formula & space group & case & method & remark & result \\
\hline
Rh5Cu & P-3m1 & - & r2SCAN, from the optical spectrum & - & plasma energy of the free electrons 7.64 eV \\
CeNiTeO6 & P42nm & - & r2SCAN+U & - & volume 12.6 Å³ per atom \\
hexagonal La2O3 & P-3m1 & - & Boltzmann equation in the hybrid HSE06 & - & share of the lattice thermal conductivity that is tunnelling between modes at 300 K by the Boltzmann equation in HSE06 9.07 %; ratio of the lattice thermal conductivity in HSE06 at 300 K in the best direction to that in the worst 1.06; lattice thermal conductivity in HSE06 at 300 K in the worst direction 3.26 W/(m K); mean width of the phonons, as a share of their frequency, in HSE06 at 300 K 4.7 %; mean lattice thermal conductivity at 300 K by the Boltzmann equation in HSE06 3.38 W/(m K) \\
Fe7Ni & Im-3m & - & DFT-r2SCAN & - & largest atomic moment 2.88 μB; magnetisation 2.48 T; size of the spin polarisation at Fermi level 14 %; lead of parallel spins over the best other order 169 meV per magnetic atom \\
Co2Al & P-3m1 & - & DFT-r2SCAN & - & density 7.00 g/cm³; energy above competing phases 36 meV/atom; cohesive energy 4.67 eV/atom; states at Fermi level 0.43 per eV per atom \\
LaAg4Ga2 & Cmmm & - & DFT-r2SCAN & - & formation energy -0.32 eV per atom \\
FeCo2B & Pnma & - & G0W0 from PBEsol & - & lifetime of electrons at 2 eV by G0W0 from PBEsol 2.6 fs; inelastic mean free path of electrons at 2 eV by G0W0 from PBEsol 0.9 nm; inelastic mean free path of electrons at 5 eV by G0W0 from PBEsol 0.5 nm; lifetime of holes at 2 eV by G0W0 from PBEsol 2.8 fs; inelastic mean free path of holes at 2 eV by G0W0 from PBEsol 0.3 nm; ratio of majority to minority electrons' paths at 2 eV by G0W0 from PBEsol 6.31 \\
ordered Ge0.25Si0.75O2 & P3221 & start: HSE06 & G0W0 from HSE06 (with r2SCAN's spin-orbit coupling added) & - & least direct gap by G0W0 from HSE06 with spin-orbit coupling 9.36 eV; excess of the least direct gap over the band gap by G0W0 from HSE06 with spin-orbit coupling 0.05 eV \\
DyTiO3Cl & C2/m & - & DFT-HSE06 & 4f levels left out & calculated least direct gap 5.00 eV; calculated band gap with spin-orbit coupling 4.97 eV \\
Ag2InAlO4 & P-3m1 & - & DFT-r2SCAN & - & density 6.83 g/cm³; energy above competing phases 97 meV/atom; cohesive energy 4.49 eV/atom \\
Ta3O7F & Cmmm & - & DFT-r2SCAN & - & magnetic moment 0.00 μB per atom \\
ordered Ga0.5Al0.5O & Ima2 & - & DFT-r2SCAN & - & volume 12.7 Å³ per atom \\